| formula | symmetry | theory | result |
|---|---|---|---|
| NiO2 | P6_3mc, #186 | PBEsol+DMFT | largest lasting moment of a d shell in the paramagnet 0.000 μB; largest instantaneous moment of a d shell 1.191 μB |
| InTiF5 | Imm2, #44 | r2SCAN+SOC | volume 19.1 Å³ per atom |